Simulation summary

With CCSD(T)//ωB97X-D3(BJ), we obtain for the gas-phase ion-pair formation e⁻ + AsOCl → AsCl⁺ + O⁻ + e⁻ (remark: not checked against measurements) a thermodynamic threshold (T = 0 K) of 12.80 eV.
Calculations on dissociative electron ionisation of an isolated TeH(NCO) molecule into Te(NCO)⁺, atomic hydrogen and 2 outgoing electrons with PBE0-D3(BJ)//ωB97X-D3(BJ) (remark: not checked against measurements) yield a thermodynamic threshold (T = 0 K) of 11.17 eV.
Calculations on the gas-phase dissociative ionization e⁻ + SiEtCl3 → SiCl3⁺ + C2H5 + 2 e⁻ with ωB97M-V//ωB97X-D3(BJ) (remark: not checked against measurements) yield a thermodynamic threshold (T = 0 K) of 11.68 eV.
Calculations on the gas-phase dissociative electron attachment e⁻ + BHMeCl → BHCl⁻ + CH3 with r2SCAN-D4//ωB97X-D3(BJ) (remark: not checked against measurements) yield a thermodynamic threshold (T = 0 K) of 3.75 eV.
Calculations on the gas-phase dissociative ionization e⁻ + BF3(SMe2) → BF3⁺ + Me2S + 2 e⁻ with ωB97M-V//ωB97X-D3(BJ) (remark: not checked against measurements; unsure, as CCSD(T) disagrees) yield a thermodynamic threshold (T = 0 K) of 15.63 eV.
Calculations on the gas-phase DEA reaction YFCl2 + e⁻ → YCl2⁻ + F with ωB97M-V//ωB97X-D3(BJ) (remark: not checked against measurements) yield a thermodynamic threshold (T = 0 K) of 5.24 eV.
Calculations on the gas-phase dissociative electron attachment e⁻ + Nb(NMe2)3 → Nb(NMe2)2⁻ + NMe2 with B2GP-PLYP-D3(BJ)//ωB97X-D3(BJ) (remark: not checked against measurements; spin-contaminated) yield a thermodynamic threshold (T = 0 K) of 3.34 eV.
With CCSD(T)//ωB97X-D3(BJ), we obtain for the gas-phase dissociative electron attachment e⁻ + AsH2(OtBu) → AsH(OtBu) + H⁻ (remark: not checked against measurements) a thermodynamic threshold (T = 0 K) of 2.19 eV.
Calculations on the gas-phase dissociative electron attachment e⁻ + Mo(MeCp)(CO)(NO) → Mo(CO)(NO)⁻ + MeCp with PBE0-D3(BJ)//ωB97X-D3(BJ) (remark: not checked against measurements) yield a thermodynamic threshold (T = 0 K) of 3.18 eV.
Calculations on the gas-phase DEA reaction PCl5 + e⁻ → PCl4⁻ + Cl with r2SCAN-D4//ωB97X-D3(BJ) (remark: not checked against measurements) yield a thermodynamic threshold (T = 0 K) of -1.31 eV.
Calculations on the gas-phase ion-pair formation e⁻ + SrCp2 → SrCp⁺ + Cp⁻ + e⁻ with PBE0-D3(BJ)//ωB97X-D3(BJ) (remark: not checked against measurements) yield a thermodynamic threshold (T = 0 K) of 6.84 eV.
With ωB97M-V//ωB97X-D3(BJ), we obtain for the gas-phase dissociative ionization e⁻ + nBuSH → CH3CH2CH2CHSH + H⁺ + 2 e⁻ (parent molecule: 1-butanethiol) (remark: not checked against measurements) a thermodynamic threshold (T = 0 K) of 17.41 eV.